Crystal; Space group; Method; Result
monoclinic Ba3MgZn2Cu6 intermetallic; C2/m; GGA-PBEsol; "GH 20.63 GPa; VRH Young's modulus 54.16 GPa; maximum zone-centre phonon frequency ω_max of the modelled cell 306.0 cm^-1; mixing enthalpy with respect to R-3m BaMgCu2 and R-3m BaZnCu2 6.155 meV per atom; Hill-averaged Poisson ratio 0.313; longitudinal sound velocity vl (polycrystalline) 3.585 km/s"
trigonal Ca3STe2; P-3m1; GGA-PBEsol; "GH 29.41 GPa; VRH Young's modulus 72.76 GPa; elastic tensor component C11 81.80 GPa; elastic tensor component C12 25.13 GPa; elastic tensor component C13 31.25 GPa"